Simulation summary

CsAu2AsS4 (I222) by r²SCAN+rVV10 → energy above the ground-state hull 40 meV atom⁻¹, cohesive energy 3.39 eV/atom, density ρ 5.43 g/cc, formation energy with SOC -0.410 eV/atom
tetragonal Al2 Nb1 Ni3 (P4/mmm) by r2SCAN → formation energy from the elements -0.5 eV/atom
monoclinic Bi1 F1 O3 V1 (P2₁/c) by r²SCAN+U → depth of the opposite-spin VBM below the overall VBM 1.37 eV, spin splitting between the conduction band edges 0.71 eV
rhombohedral Bi2 Cr1 O6 Tl1 (R3) by HSE06 → size of the largest magnetic moment inside any chromium atomic sphere 2.48 μ_B
paratellurite (tellurium dioxide) by r2SCAN → K0 40 GPa; vs measured: bulk modulus = 44.4 GPa (tetragonal)
tetragonal Au4 Ge3 In1 Sr2 (P4̄m2) by r2SCAN → worst-axis resistivity scaling figure of merit ρ0 × λ 22.8 ×10⁻¹⁶ Ω m²
monoclinic Ga2 In1 S6 Y1 (C2/c) by r2SCAN → K0 68 GPa
monoclinic O4 Ta1 Ti1 (Pc) by HSE06 → computed band-gap energy 2.3 eV
monoclinic O6 Pd1 V2 (C2/c) by r2SCAN → density of states effective mass for electrons 2.2 mₑ, 300 K effective density of conduction-band states NC 8.2e+19 per cm³, energy separation to the next conduction band 0.38 eV, mh* 2.1 mₑ, effective hole mass for density of states calculations 2.3 mₑ, effective density of states at the valence band edge at 300 K 8.9e+19 per cm³
trigonal Cu1 S4 Ta2 (P3m1) by r²SCAN+rVV10 → width of the hyperbolic frequency range 0.28 eV, average interband contribution to Im(ε) in the 800–2500 nm range 2.2
orthorhombic Ir1 Pt5 Sc6 (Cmmm) by r2SCAN → interband contribution to ε2 at 0.5 eV 29, interband contribution to ε2 at 0.75 eV 14, interband contribution to ε2 at 1 eV 11, interband contribution to ε2 at 1.25 eV 7.1, interband contribution to ε2 at 1.5 eV 6.5, interband contribution to ε2 at 2 eV 6.8
orthorhombic La2 Pd2 Si1 (Immm) by r2SCAN → g(EF) 0.30 per eV per atom